Computed values

compound	system	theory	remark	most stable charge state for E$_{F}$ at the valence band maximum of orthorhombic Hf$_{0.5}$Zr$_{0.5}$O$_{2}$ [e]	favored charge state at E$_{F}$ = E$_{C}$ of orthorhombic Hf$_{0.5}$Zr$_{0.5}$O$_{2}$ [e]
an O vacancy near the interface of orthorhombic Hf0.5Zr0.5O2(100) on amorphous SiO2	3.3 Å into the amorphous SiO2 from interface 2, at a site bonded to 2 Si	HISS	one site in one model; shallow levels aren't counted	2	0.00